crystal	symmetry	method	result
Pd₂Cu₂P	#37	DFT-r2SCAN	imaginary part of the interband dielectric function at 3 eV 14; imaginary part of the interband dielectric function at 5 eV 6.7
Y₄IrGe₈	#25	DFT-r2SCAN	imaginary part of the interband dielectric function at 3 eV 15; imaginary part of the interband dielectric function at 5 eV 9.5
MgAu₆Zn₁₂	#148	DFT-r2SCAN	imaginary part of the interband dielectric function at 0.5 eV 66; imaginary part of the interband dielectric function at 0.75 eV 55; imaginary part of the interband dielectric function at 1 eV 45; imaginary part of the interband dielectric function at 1.25 eV 51; imaginary part of the interband dielectric function at 1.5 eV 47; imaginary part of the interband dielectric function at 2 eV 31
SrZnGa3	I-4m2	DFT-r2SCAN	imaginary part of the interband dielectric function at 0.5 eV 44; imaginary part of the interband dielectric function at 0.75 eV 24; imaginary part of the interband dielectric function at 1 eV 15; imaginary part of the interband dielectric function at 1.25 eV 18; imaginary part of the interband dielectric function at 1.5 eV 18; imaginary part of the interband dielectric function at 2 eV 29
LaRhSi3	I4mm	DFT-r2SCAN	imaginary part of the interband dielectric function at 3 eV 16; imaginary part of the interband dielectric function at 5 eV 10
NbMnRuSn	#216	DFT-r2SCAN	imaginary part of the interband dielectric function at 3 eV 25; imaginary part of the interband dielectric function at 5 eV 12
Ba2CaYSe4	P2/m	r2SCAN+rVV10	imaginary part of the interband dielectric function at 3 eV 0.18; imaginary part of the interband dielectric function at 5 eV 5.4
Ba₂Ga₃Sn	#69	DFT-r2SCAN	imaginary part of the interband dielectric function at 0.5 eV 40; imaginary part of the interband dielectric function at 0.75 eV 17; imaginary part of the interband dielectric function at 1 eV 12; imaginary part of the interband dielectric function at 1.25 eV 13; imaginary part of the interband dielectric function at 1.5 eV 22; imaginary part of the interband dielectric function at 2 eV 16
PdPtP	#62	DFT-r2SCAN	imaginary part of the interband dielectric function at 3 eV 15; imaginary part of the interband dielectric function at 5 eV 9.1
YScAu₄Al₂	#166	DFT-r2SCAN	imaginary part of the interband dielectric function at 0.5 eV 67; imaginary part of the interband dielectric function at 0.75 eV 39; imaginary part of the interband dielectric function at 1 eV 32; imaginary part of the interband dielectric function at 1.25 eV 20; imaginary part of the interband dielectric function at 1.5 eV 18; imaginary part of the interband dielectric function at 2 eV 14
Mo₃Cr₅	#65	DFT-r2SCAN	imaginary part of the interband dielectric function at 0.5 eV 20; imaginary part of the interband dielectric function at 0.75 eV 12; imaginary part of the interband dielectric function at 1 eV 18; imaginary part of the interband dielectric function at 1.25 eV 36; imaginary part of the interband dielectric function at 1.5 eV 41; imaginary part of the interband dielectric function at 2 eV 35
Ca₂Ir₃PtGe₄	#115	DFT-r2SCAN	imaginary part of the interband dielectric function at 3 eV 8.3; imaginary part of the interband dielectric function at 5 eV 6.5
Tl₂Ra₃O₆	#139	DFT-r2SCAN	imaginary part of the interband dielectric function at 3 eV 1.7; imaginary part of the interband dielectric function at 5 eV 2.3
Au₂Bi₃	#11	r2SCAN+rVV10	imaginary part of the interband dielectric function at 0.5 eV 125; imaginary part of the interband dielectric function at 0.75 eV 81; imaginary part of the interband dielectric function at 1 eV 58; imaginary part of the interband dielectric function at 1.25 eV 38; imaginary part of the interband dielectric function at 1.5 eV 29; imaginary part of the interband dielectric function at 2 eV 19
Y₃IrGa₃Sn₂	#189	DFT-r2SCAN	imaginary part of the interband dielectric function at 0.5 eV 14; imaginary part of the interband dielectric function at 0.75 eV 7.6; imaginary part of the interband dielectric function at 1 eV 9.3; imaginary part of the interband dielectric function at 1.25 eV 13; imaginary part of the interband dielectric function at 1.5 eV 20; imaginary part of the interband dielectric function at 2 eV 23
CuAg₄	#12	DFT-r2SCAN	imaginary part of the interband dielectric function at 0.5 eV 21; imaginary part of the interband dielectric function at 0.75 eV 7.4; imaginary part of the interband dielectric function at 1 eV 2.9; imaginary part of the interband dielectric function at 1.25 eV 1.4; imaginary part of the interband dielectric function at 1.5 eV 0.80; imaginary part of the interband dielectric function at 2 eV 1.2